DFT results

| compound | space group | case | theory | remark | result |
|---|---|---|---|---|---|
| (001) RuRh2 surface | I4/mmm | film 11.3 angstroms in thickness | PBEsol | - | surface energy 2.7 J/m2 |
| RbMnI3 | P-1 | neutral interstitial Li atom, supercell of 30 atoms | PBEsol | doubtful | net spin moment of the cell 0.483 μB; largest spin moment on one atom 4.208 μB |
| (100) ordered Mg0.6Hg0.4Se surface | I-4m2 | film 4.3 angstroms in thickness | BLYP+D3(BJ) | doubtful: it includes the strain energy of another functional's geometry | surface energy 0.6 J/m2 |
| (100) Pd7In surface | I4/mmm | film 5.9 angstroms in thickness | r2SCAN | - | density of states within about 0.2 eV of the Fermi level 1.317 states/eV per atom |
| Cs2PtF4Br2 | I4/mmm | - | HSE06 | - | energy of formation -1.9 eV/atom |
| (110) NbRhCoGa surface | F-43m | film 4.3 angstroms in thickness | PET-OMat-S (machine-learned potential) | - | surface energy 1.7 J/m2 |
| double perovskite Cs2NaLaCl6 | - | neutral vacancy on the Cs sublattice, supercell of 30 atoms | HSE06 | - | net spin moment of the cell 0.995 μB |
| NbW2S3Se3 | P3m1 | neutral vacancy on the S sublattice (site 3 of 3), 36-atom supercell, referenced to the pure elements | PET-OMat-S (machine-learned potential) | doubtful: it includes the strain energy of another functional's geometry | defect formation energy 3.5 eV |
| Sr2CoCuP2 | P-6m2 | - | PBEsol | - | elastic Debye temperature 358.4 K |
| Sr2Au3Ga | Pmm2 | neutral Au vacancy (next to 3 Au), 24-atom cell | r2SCAN | - | density of states within about 0.4 eV of the Fermi level 0.495 states/eV per atom |
| TiMoAlC | P63mc | - | HSE06 | - | density of states within about 0.4 eV of the Fermi level 0.328 states/eV per atom |
| Ba3NiO4 | R-3c | substitutional Ga impurity at the Ni site, 1 in every 4 substituted | PBEsol | - | net spin moment of the cell 5 μB; largest spin moment on one atom 1.143 μB |
| YScIrZn | F-43m | - | vdW-DF3-opt1 | - | density of states within about 0.2 eV of the Fermi level 0.570 states/eV per atom; mean Fermi velocity 5.333 10⁵ m/s |
| La5Ag2Zn | I4/mcm | neutral vacancy on the Zn sublattice, 32-atom supercell, referenced to the pure elements | PBEsol | - | defect formation energy 1.1 eV |
| CaMgCu4Si2Se6Te2 | Cm | - | HSE06 | - | calculated band gap 1.8 eV |
| BaY3Ru | P63/mmc | neutral vacancy on the Ba sublattice, 30-atom supercell, referenced to the pure elements | r2SCAN+D3(BJ) | doubtful: it includes the strain energy of another functional's geometry | defect formation energy 1.8 eV |
| TaW3S6Se2 | Pmm2 | substitutional As impurity at the Se site, 1 in every 4 substituted | LDA | doubtful: it includes the strain energy of another functional's geometry | substitution energy 1.6 eV |
| Cs3Na3As2 | R-3m | Sb substituting for As, 1 in 8 | r2SCAN+D4 | - | calculated widest gap near the Fermi level 0.629 eV; calculated gap between filled and empty levels 0.629 eV |
| (101) Ir8Pt surface | I4/mmm | film 3.5 angstroms in thickness | PBEsol | - | density of states within about 0.2 eV of the Fermi level 1.562 states/eV per atom |
| V6MnIn | Pm-3 | neutral In vacancy, 32-atom cell | HSE12s | - | density of states within about 0.4 eV of the Fermi level 0.953 states/eV per atom |
| ordered BaSe0.5Te0.5 | Pmmn | substitutional S impurity at the Se site, 1 in every 8 substituted | SevenNet-l3i5+D3(BJ) (machine-learned potential) | - | substitution energy -0.2 eV |
| (110) Sc4TiN5 surface | I4/mmm | film 6.6 angstroms in thickness | PBEsol | - | work function 2.7 eV |
| (100) Ti4MoC4 surface | I4/m | film 13.5 angstroms in thickness | HSE06 | - | density of states within about 0.2 eV of the Fermi level 0.332 states/eV per atom |
| Mg2CdZn2S5 | I-4m2 | - | r2SCAN+D3(BJ)-ATM | - | volume 22 Å³/atom |